Q: What does HSE06 give for hexagonal IrPtGe [P-62m, no. 189]?
A: The enthalpy of formation is -0.3 eV atom⁻¹.

Task: estimate the PBEsol result for α-AlF3 [R-3c].
Answer: enthalpy of formation -3.6 eV atom⁻¹
Experiment gives it a formation enthalpy of -1504.1 kJ/mol, or -3.8972 eV/atom (hexagonal, 298 K).

Task: estimate the r²SCAN+rVV10 result for hexagonal Zr3ZnPtNiAl3 [P-6, no. 174] (remark: doubtful: it includes the strain energy of another functional's geometry).
Answer: enthalpy of formation -0.8 eV atom⁻¹

Task: estimate the HSE06 result for tetragonal WMoGa [I4mm, no. 107].
Answer: enthalpy of formation 0.0 eV atom⁻¹

Task: estimate the HSE06 result for TiTa2W3 [P4/mmm].
Answer: enthalpy of formation 0.0 eV atom⁻¹

Q: What does PET-OMAD-S (machine-learned potential) give for TaW [Pmm2]?
A: The enthalpy of formation is 0.0 eV atom⁻¹.

Q: What does MS-B86bl give for monoclinic In4Al2NP5 [Pm, no. 6]?
A: The enthalpy of formation is -0.2 eV atom⁻¹.

Task: estimate the r2SCAN result for Ni2B [P-62m].
Answer: enthalpy of formation -0.2 eV atom⁻¹
In the lab, Ni2B (tetragonal, I4/mcm) shows a formation enthalpy of -63.8 kJ/mol (298 K).

Task: estimate the LDA result for pyrite-type ZnSe2 (remark: doubtful: it includes the strain energy of another functional's geometry).
Answer: enthalpy of formation -0.3 eV atom⁻¹

Q: What does PBEsol give for NaLi2AsBr6 [R-3]?
A: The enthalpy of formation is -1.2 eV atom⁻¹.

Task: estimate the PBEsol result for monoclinic In3AlSbP3 [Pm, no. 6].
Answer: enthalpy of formation -0.2 eV atom⁻¹

Task: estimate the PBEsol result for KGeP [R3m].
Answer: enthalpy of formation -0.3 eV atom⁻¹